{"compound": "W_4 cluster on 1L-WSe2", "system": "non-reacted adsorption configuration", "method": "HSE06+D3(BJ)//r²SCAN+rVV10", "remark": "the same calculation in r2SCAN+rVV10 missed its lab check; the program warned about an electronic state", "energy of the heaped or upright form less the flat-lying form [eV]": -0.64}